We ran transition-state theory on HSE06-D3(BJ)//r2SCAN+rVV10 on the reaction C2H5O* + H2O → EtOH + OH* at a full inhibitor layer of ethanol (bound by EtOH + OH* → C2H5O* + H2O; 5.7 per nm²) on OH-covered wurtzite CoO(0001) (5.7 bridging OH/nm²) as a model for the native oxide on Co (1.40 nm² cell, gas at 10 Pa) (remark: r2SCAN+rVV10 missed its lab check on layers' densities and losses; the reference surface relaxed to a lower form) and found that its log10 of the reverse rate constant in s⁻¹ (250 °C) is 11.8 and its log10 of the reaction probability per collision (250 °C) is -3.1.